{"formula": "CrRhPd6", "sg": "P4/mmm", "xc": "PET-OMat-S (machine-learned potential)", "remark": "not the ground state", "C44 [GPa]": 91.73, "Poisson's ratio (Voigt–Reuss–Hill average)": 0.240, "speed of sound (longitudinal, polycrystalline) [km/s]": 4.273, "polycrystalline shear wave velocity [km/s]": 2.498, "θ_D from the mean sound velocity [K]": 335.7}
{"formula": "cubic GeF4", "sg": "I-43m", "xc": "rev-vdW-DF2", "Poisson's ratio (Voigt–Reuss–Hill average)": 0.323}
{"formula": "KIrSe2", "sg": "P-3m1", "xc": "r2SCAN meta-GGA", "hole effective mass (harmonic mean over directions) [m_0]": 0.950, "shear modulus (VRH average) [GPa]": 36.64, "aggregate Young's modulus Y (VRH) [GPa]": 92.45, "C11 [GPa]": 138.6, "C12 [GPa]": 47.25}
{"formula": "cubic HfTiCl6", "sg": "Fm-3m", "xc": "GGA-PBEsol", "density of states N(E) averaged over approximately E_F ± 0.2 eV [states/eV per atom]": 0.592, "spin polarization near E_F [%]": 76.72, "shear modulus (VRH average) [GPa]": 25.38, "aggregate Young's modulus Y (VRH) [GPa]": 64.14, "C11 [GPa]": 117.7, "C12 [GPa]": 9.02}